r2SCAN meta-GGA gives TaCrCo [Amm2] a volume of 13.2 Å³ per atom.
r2SCAN meta-GGA predicts that Pd2ZrGa [Fm-3m] has a volume of 16.5 Å³ per atom.
r2SCAN meta-GGA gives Ca2Rh3CuAs4 [P-4m2] a volume of 18.0 Å³ per atom.
r2SCAN+rVV10 gives ZrHTeBr [R3m] a volume of 21.2 Å³ per atom.
r2SCAN meta-GGA predicts that Ti6IrSe2 [P-62m] has a volume of 16.2 Å³ per atom.
r2SCAN meta-GGA gives CeRuH5 [Immm] a volume of 9.1 Å³ per atom.
r2SCAN meta-GGA gives ZrNi8 [I4/mmm] a volume of 11.6 Å³ per atom.
r2SCAN+rVV10 predicts that K2TlInI4 [P2/m] has a volume of 42.5 Å³ per atom.
r2SCAN meta-GGA predicts that Rb2TeF6 [I4/m] has a volume of 20.7 Å³ per atom.
r2SCAN meta-GGA gives Ni5B16 [Pmma] a volume of 7.3 Å³ per atom.
r2SCAN+rVV10 gives C9H5ClFNO2S [P21/c] a volume of 11.1 Å³ per atom.
r2SCAN meta-GGA gives TaCrB4 [P6/mmm] a volume of 8.6 Å³ per atom.